Calculated properties

InAl3P4 (P-43m), Ni on Al's site, an ordered alloy by DD-RSH-CAM (remark: this method missed its lab check on levels) -> emission width at 300 K (electron capture at charge 0) 0.23 eV
orthorhombic (Pca2_1) ZrO2(001) ferroelectric capacitor with W(110) electrodes at zero bias, 8 cation planes thick, bcc W strained to fit the film, abrupt single-domain model, polarization counted from cubic fluorite, with 1/2 F added for each outermost cation at its top interface, polarized toward the top interface by r²SCAN+rVV10 (remark: not checked against measurements) -> out-of-plane zero-field polarization of the structure in the film's middle (counted from cubic fluorite) 55.4 μC/cm², electric displacement field in the film's middle 55.8 μC/cm², out-of-plane strain in the film's middle (relative to the bulk at the same in-plane lattice) -0.2 %, mean out-of-plane polar cation-anion offset in the bulk 0.29 Å
AlN, Al on the N site, net spin 1 μB at charge -1 and 0 μB at charge -2 by DD-r²SCAN (remark: such values missed their lab check) -> vertical emission energy if radiative (electron capture at charge -1) 0.68 eV, vertical photoionization energy (electron release from charge -2) 2.07 eV, vertical emission energy if radiative (hole capture at charge -2) 4.58 eV, vertical photoionization energy (hole release from charge -1) 5.97 eV
the gas-phase protolysis MgCp2 + HCl → MgCpCl + CpH by PW6B95-D3(BJ)//ωB97X-D3(BJ) (remark: the same calculation in ωB97M-V missed its lab check on activation energies; a lower saddle may exist) -> activation enthalpy at 298 K (from separated reactants, singlet path) 17.9 kJ/mol
α-cristobalite SiO2(101) with 4.9 single silanols per nm², C atom (in C8H17FeN2; bonded to 3 H and C; C-C 1.53 Å; one of 4 alike) of the adsorbed product of the step O-H* + Fe(iPr-amd)2 → O-Fe(iPr-amd)* + HiPr-amd (iPr-amd = N,N'-diisopropylacetamidinato), coverage 0.61 per nm² by r²SCAN on r²SCAN+rVV10 geometries (remark: the product may have lower forms; less sure, as electrons probably drifted into a level that the hole pulls down) -> Bader charge of C (with the core hole, counting its charge) -1.11 e, adsorbate's gain of Bader electrons with the core hole (which overstates the charge transfer) 0.08
orthorhombic (Pca2_1) HfO2(001) ferroelectric capacitor with W(110) electrodes at zero bias, 8 cation planes thick, bcc W strained to fit the film, abrupt single-domain model, polarization counted from cubic fluorite, with 1/2 O added for each outermost cation at its top interface by PBEsol on r²SCAN+rVV10 geometries (remark: not checked against measurements; such voltages were far off in lab checks, mostly with the wrong sign) -> built-in voltage (top electron barrier minus bottom, at zero displacement field) -0.01 V
bare alpha-Al2O3 (0001), surface O atom (bonded to 3 Al, and to Sn of the adsorbate; 0.1 Å below the adsorbate-free surface's top heavy atom; one of 2 alike) beside intact adsorbed SnCl4, coverage 0.73 per nm² by HSE06 ΔSCF on r²SCAN+rVV10 geometries (remark: its lab check passed, but had no case like this; partly dissociated, with a bond stretched by over 18%; at best metastable, as a reacted form is lower) -> core-level O 1s binding energy (from the vacuum level of the adsorbate-free surface, calibrated to one measured line) 536.07 eV, core-level O 1s binding-energy shift (relative to the substrate's own line) 0.84 eV
gaseous ScH3, name: scandium trihydride by binary-encounter-Bethe (BEB) theory on G0W0 levels//ωB97X-D3(BJ) (remark: not checked against measurements) -> total electron-impact ionization cross section at 100 eV 5.45 Å², total electron-impact ionization cross section at 200 eV 4.13 Å², total electron-impact ionization cross section at 500 eV 2.36 Å², total electron-impact ionization cross section at 1000 eV 1.42 Å²
monoclinic HfO2 (P2_1/c, #14), W-Zr pair (W(Hf)–Zr(Hf)), charge 0, spin 1, about C1 symmetry, nucleus: Zr with 7 O at 2.04 to 2.27 Å, part of the defect, 3.91 Å from the atom with the most spin by PBEsol on HSE06 geometries (remark: hardly checked against measurements for such a metal; the isotropic part is numerically unsure by about 3 MHz; the isotropic part lacks core polarization) -> isotropic ⁹¹Zr hyperfine coupling a 1.60 MHz
TiF4* → TiF3* + F* on the Al-terminated Al3Ti(110) surface with 3.6 CH3CH(CH2)CH3/nm² preadsorbed, 1.4 nm² cell by r²SCAN+rVV10//rev-vdW-DF2 (remark: the same calculation in rev-vdW-DF2 missed its lab check on clean surfaces' barriers; the saddle has no imaginary mode on a rigid slab; the layer rearranges into a higher form than its reference, and a lower one may exist) -> activation barrier from the adsorbed reactant 0.85 eV, energy of the transition state relative to the gas-phase reactant -1.08 eV, energy of the transition state less that on the clean surface, both relative to the gas 0.44 eV
amorphous 5:1:6 indium-gallium-zinc oxide, O atom (bonded to 3 In and 1 Zn at 1.96 to 2.22 Å), defect-free, quenched sample 7 by r²SCAN with semicore states (remark: such values missed their lab check; a learned potential made the glass) -> quadrupole coupling C_Q of ¹⁷O 3.50 MHz
MoI3 on Si-precovered (17.7 nm⁻²), Si-terminated Mo3Si(110), 1.35 nm² cell by optB88-vdW//rev-vdW-DF2 (remark: the same calculation in rev-vdW-DF2 missed its lab check on clean surfaces; the surface itself rearranges; the search may have missed a lower arrangement of the layer) -> adsorption energy (negative if bound) -4.91 eV, change in adsorption energy from the clean surface (positive if weaker) 0.23 eV
bromine-passivated Si(100)-2×1 surface with a single Br on every dimer atom, C atom (in CH3; bonded to 3 H, and to Si of the surface) of reacted InMe3 (split into C2H6BrIn (with Br from the slab, with no bond to the surface) and CH3 (on Si)), coverage 0.85 per nm² by PBEsol ΔSCF on r²SCAN+rVV10 geometries (remark: its lab check passed, but had no case like this; other products may be lower) -> core-level C 1s binding energy (from the vacuum level of the adsorbate-free surface, calibrated to one measured line) 288.52 eV
amorphous In-Zn-O with In:Zn = 5:1, O atom (bonded to 3 In; to 4 In without the defect; 2.99 Å from the defect) at two interstitial H from a split H2 (charge 0; as one H on metal and a hydroxyl; the metals nearest to either H are In at 1.8 Å, Zn at 2.3 Å, In at 2.6 Å, In at 2.8 Å and In at 3.2 Å) by LAK on r²SCAN geometries (remark: such values missed their lab check; a learned potential made the glass) -> quadrupole coupling C_Q of ¹⁷O 1.78 MHz
amorphous In2O3, In atom (bonded to 5 O; to 6 O without the defect; 2.34 Å from the defect) at an O vacancy (charge +2; the missing O was bonded to 4 In; nearest metals In at 2.3 Å, In at 2.5 Å, In at 2.5 Å, In at 2.7 Å and In at 3.7 Å) by LAK on r²SCAN geometries (remark: such values missed their lab check, which had only other elements; a learned potential made the glass) -> quadrupole coupling C_Q of ¹¹⁵In -148 MHz
splitting of adsorbed SiI3CH3 into adsorbed SiI2CH3 and one iodine adatom on the silicon-terminated (210) face of HfSi (axis lengths b < c < a) by RPBE//rev-vdW-DF2 (remark: it probably has a faster way to split; no saddle was found on the path; the top lies below the separated reactants or products) -> energy of the proposed path's top relative to the gas-phase reactant -0.97 eV